Calculated properties

molybdenum [Im$\bar{3}$m], free-standing [100] nanowire (d = 1.01 nm), 16 atoms per repeat, 300 K, current along the wire
functional: PBEsol + non-self-consistent spin-orbit coupling on rescaled r2SCAN geometries
remark: not checked against measurements
G$_{ball}$: 13.5 G₀
Sharvin conductance per unit cross section G$_{Sh}$/A: 1.34 ×10¹⁵ S/m²
conductance per unit cross section relative to bulk in the ballistic limit: 1.03
(σ/τ)/(σ/τ)_bulk at equal constant τ: 0.630

Pt [Fm-3m], free-standing 0.98 nm diameter [110] nanowire, 14 atoms per repeat, 300 K, current along the wire
functional: PBEsol + non-self-consistent spin-orbit coupling
remark: not checked against measurements
ballistic conductance G with a rigid -0.2 eV shift of the Fermi level: 12.4 G₀
ballistic conductance G with a rigid -0.1 eV shift of the Fermi level: 13.0 G₀
ballistic conductance G with a rigid +0.1 eV shift of the Fermi level: 13.0 G₀
ballistic conductance G with a rigid +0.2 eV shift of the Fermi level: 12.8 G₀

iridium [Fm$\bar{3}$m], free-standing [110] nanowire (d = 0.45 nm), 3 atoms per repeat, 300 K, current along the wire
functional: PBEsol on rescaled r2SCAN geometries
remark: not checked against measurements; the relaxation wasn't fully converged; functionals differ widely on its moments
ballistic conductance G with a rigid -0.2 eV shift of the Fermi level: 3.45 G₀
ballistic conductance G with a rigid -0.1 eV shift of the Fermi level: 2.86 G₀
ballistic conductance G with a rigid +0.1 eV shift of the Fermi level: 5.64 G₀
ballistic conductance G with a rigid +0.2 eV shift of the Fermi level: 5.33 G₀

Au [Fm-3m], free-standing 1.04 nm diameter [110] nanowire, 14 atoms per repeat, 300 K, current along the wire
functional: PBEsol on rescaled r2SCAN geometries
remark: not checked against measurements
G$_{ball}$: 11.6 G₀
Sharvin conductance per unit cross section G$_{Sh}$/A: 1.09 ×10¹⁵ S/m²
conductance per unit cross section relative to bulk in the ballistic limit: 1.19
(σ/τ)/(σ/τ)_bulk at equal constant τ: 1.06

Al1 Ir1 [Pm$\bar{3}$m], free-standing [111] nanowire (d = 1.33 nm), 54 atoms per repeat, as Al27Ir27, 300 K, current along the wire
functional: PBEsol + non-self-consistent spin-orbit coupling on rescaled r2SCAN geometries
remark: not checked against measurements; functionals differ widely on its moments; its moments gain little, and may vanish with more k-points; the k-mesh may miscount a channel
G$_{ball}$: 5.09 G₀
Sharvin conductance per unit cross section G$_{Sh}$/A: 0.283 ×10¹⁵ S/m²
conductance per unit cross section relative to bulk in the ballistic limit: 0.911
(σ/τ)/(σ/τ)_bulk at equal constant τ: 0.281

copper dialuminide [I4/mcm], free-standing [100] nanowire (d = 1 nm), 33 atoms per repeat, as Al22Cu11, 300 K, current along the wire
functional: PBEsol on rescaled r2SCAN geometries
remark: not checked against measurements; partly reconstructed from the ideal cut
G$_{ball}$: 4.23 G₀
Sharvin conductance per unit cross section G$_{Sh}$/A: 0.412 ×10¹⁵ S/m²
conductance per unit cross section relative to bulk in the ballistic limit: 0.432
(σ/τ)/(σ/τ)_bulk at equal constant τ: 0.226

MoP [P-6m2], free-standing 0.48 nm diameter [0001] nanowire, 4 atoms per repeat, as Mo2P2, 300 K, current along the wire
functional: PBEsol on rescaled r2SCAN geometries
remark: not checked against measurements; partly reconstructed from the ideal cut; gapped, so only thermal carriers conduct and the value is very unsure
G$_{ball}$: 0.0041 G₀
Sharvin conductance per unit cross section G$_{Sh}$/A: 0.0018 ×10¹⁵ S/m²
conductance per unit cross section relative to bulk in the ballistic limit: 0.0023
(σ/τ)/(σ/τ)_bulk at equal constant τ: 0.0007

nickel disilicide [Fm$\bar{3}$m], free-standing [110] nanowire (d = 0.81 nm), 15 atoms per repeat, as Ni5Si10, 300 K, current along the wire
functional: DFT-r2SCAN
remark: not checked against measurements; magnetic here, unlike the bulk, perhaps spuriously; another spin state competes
G$_{ball}$: 3.84 G₀
Sharvin conductance per unit cross section G$_{Sh}$/A: 0.580 ×10¹⁵ S/m²
conductance per unit cross section relative to bulk in the ballistic limit: 1.05
(σ/τ)/(σ/τ)_bulk at equal constant τ: 0.958
percentage of ballistic conductance carried by majority-spin electrons: 56 %

PtSi [Pnma], free-standing 0.64 nm diameter [100] nanowire, 12 atoms per repeat, as Pt6Si6, 300 K, current along the wire
functional: PBEsol + non-self-consistent spin-orbit coupling on rescaled r2SCAN geometries
remark: not checked against measurements; partly reconstructed from the ideal cut
ballistic conductance G with a rigid -0.2 eV shift of the Fermi level: 1.50 G₀
ballistic conductance G with a rigid -0.1 eV shift of the Fermi level: 0.453 G₀
ballistic conductance G with a rigid +0.1 eV shift of the Fermi level: 0.333 G₀
ballistic conductance G with a rigid +0.2 eV shift of the Fermi level: 1.57 G₀

Nb [Im-3m], free-standing 1.32 nm diameter [100] nanowire, 25 atoms per repeat, 300 K, current along the wire
functional: PBEsol + non-self-consistent spin-orbit coupling on rescaled r2SCAN geometries
remark: not checked against measurements; functionals differ widely on its moments; the k-mesh may miscount a channel
ballistic conductance G with a rigid -0.2 eV shift of the Fermi level: 23.9 G₀
ballistic conductance G with a rigid -0.1 eV shift of the Fermi level: 27.5 G₀
ballistic conductance G with a rigid +0.1 eV shift of the Fermi level: 25.6 G₀
ballistic conductance G with a rigid +0.2 eV shift of the Fermi level: 22.8 G₀

moly disilicide [I4/mmm], free-standing [100] nanowire (d = 0.56 nm), 6 atoms per repeat, as Mo2Si4, 300 K, current along the wire
functional: RPBE on rescaled r2SCAN geometries
remark: not checked against measurements; partly reconstructed from the ideal cut; gapped, so only thermal carriers conduct and the value is very unsure
G$_{ball}$: 1.07 G₀
Sharvin conductance per unit cross section G$_{Sh}$/A: 0.326 ×10¹⁵ S/m²
conductance per unit cross section relative to bulk in the ballistic limit: 2.93
(σ/τ)/(σ/τ)_bulk at equal constant τ: 1.94

tungsten monocarbide [P$\bar{6}$m2], free-standing [10$\bar{1}$0] nanowire (d = 0.83 nm), 26 atoms per repeat, as W13C13, 300 K, current along the wire
functional: RPBE on rescaled r2SCAN geometries
remark: not checked against measurements; the k-mesh may miscount a channel
G$_{ball}$: 2.06 G₀
Sharvin conductance per unit cross section G$_{Sh}$/A: 0.292 ×10¹⁵ S/m²
conductance per unit cross section relative to bulk in the ballistic limit: 1.06
(σ/τ)/(σ/τ)_bulk at equal constant τ: 0.367
percentage of ballistic conductance carried by majority-spin electrons: 37 %

cobalt monosilicide [P2$_{1}$3], free-standing [111] nanowire (d = 0.42 nm), 10 atoms per repeat, as Co5Si5, 300 K, current along the wire
functional: PBEsol on rescaled r2SCAN geometries
remark: not checked against measurements; partly reconstructed from the ideal cut; a lower magnetic state may have been missed
G$_{ball}$: 1.38 G₀
Sharvin conductance per unit cross section G$_{Sh}$/A: 0.772 ×10¹⁵ S/m²
conductance per unit cross section relative to bulk in the ballistic limit: 9.91
(σ/τ)/(σ/τ)_bulk at equal constant τ: 15.2
percentage of ballistic conductance carried by majority-spin electrons: 60 %

metallic silver [Fm$\bar{3}$m], free-standing [111] nanowire (d = 0.47 nm), 7 atoms per repeat, 300 K, current along the wire
functional: DFT-r2SCAN
remark: not checked against measurements; magnetic here, unlike the bulk, perhaps spuriously; another spin state competes; very sensitive to the Fermi level
G$_{ball}$: 1.08 G₀
Sharvin conductance per unit cross section G$_{Sh}$/A: 0.490 ×10¹⁵ S/m²
conductance per unit cross section relative to bulk in the ballistic limit: 0.567
(σ/τ)/(σ/τ)_bulk at equal constant τ: 0.110
percentage of ballistic conductance carried by majority-spin electrons: 7.0 %

aluminium [Fm$\bar{3}$m], free-standing [110] nanowire (d = 0.76 nm), 8 atoms per repeat, 300 K, current along the wire
functional: RPBE on rescaled r2SCAN geometries
remark: not checked against measurements
ballistic conductance G with a rigid -0.2 eV shift of the Fermi level: 10.3 G₀
ballistic conductance G with a rigid -0.1 eV shift of the Fermi level: 10.5 G₀
ballistic conductance G with a rigid +0.1 eV shift of the Fermi level: 11.8 G₀
ballistic conductance G with a rigid +0.2 eV shift of the Fermi level: 10.8 G₀

rhodium aluminide [Pm$\bar{3}$m], free-standing [110] nanowire (d = 1.83 nm), 84 atoms per repeat, as Al42Rh42, 300 K, current along the wire
functional: PBEsol on rescaled r2SCAN geometries
remark: not checked against measurements; the k-mesh may miscount a channel
G$_{ball}$: 11.0 G₀
Sharvin conductance per unit cross section G$_{Sh}$/A: 0.325 ×10¹⁵ S/m²
conductance per unit cross section relative to bulk in the ballistic limit: 0.769
(σ/τ)/(σ/τ)_bulk at equal constant τ: 0.415